At the RPBE level, a single W adatom on W(110) with Ga in a quarter of its top layer (remark: not checked against measurements; the added element's arrangement is assumed) shows a hopping diffusion barrier in the easiest direction of 1.648 eV and a barrier for exchange with a surface atom of 1.654 eV.
At the RPBE level, a single Rh adatom on bare C54-TiSi2(001) (remark: the same calculation in r2SCAN+rVV10 missed its lab check on barriers; a lower route may have been missed; a lower site may have been missed; the adatom is metastable, as it's lower once it enters or rearranges the surface; it may sink or react before it hops; the thin slab distorts; the surface is metastable, as it has a lower form) shows a hopping diffusion barrier in the easiest direction of 0.568 eV and a hopping diffusion barrier in the second easiest direction of 0.596 eV.
At the RPBE level, a single Mo adatom on two layers of pseudomorphic W on Mo(110) (remark: not checked against measurements; the added element's arrangement is assumed) shows a hopping diffusion barrier in the easiest direction of 0.761 eV.
According to r2SCAN+rVV10, an individual Pt adatom on top of the second pseudomorphic Pt layer on Ir(111) (remark: not checked against measurements; the added element's arrangement is assumed) has a hopping diffusion barrier in the easiest direction of 0.272 eV.
At the RPBE level, a single Cu adatom on Au-substituted Ta(110) (Au in 1/4 of the top layer) (remark: not checked against measurements; the added element's arrangement is assumed) shows a hopping diffusion barrier in the easiest direction of 0.527 eV and a barrier for exchange with a surface atom of 0.716 eV.
At the r2SCAN+rVV10 level, a single Mo adatom on one layer of pseudomorphic Co on Ru(0001) (remark: not checked against measurements; a lower route may have been missed; the adatom is metastable, as it's lower once it enters or rearranges the surface; it may sink or react before it hops; it's partly embedded in the top layer; the program warned about an electronic state; the added element's arrangement is assumed) shows a hopping diffusion barrier in the easiest direction of 0.892 eV and a barrier for exchange with a surface atom of 0.662 eV.
According to r2SCAN+rVV10, a single Mo adatom on Cu(100) with Zr in a quarter of its top layer (remark: not checked against measurements; the adatom is metastable, as it's lower once it enters or rearranges the surface; functionals disagree on its spin; the added element's arrangement is assumed) has a hopping diffusion barrier in the easiest direction of 0.333 eV and a barrier for exchange with a surface atom of 0.000 eV.
At the RPBE level, a single Ni adatom on bare NiAl(110) (remark: the same calculation in r2SCAN+rVV10 missed its lab check on barriers) shows a hopping diffusion barrier in the easiest direction of 0.374 eV.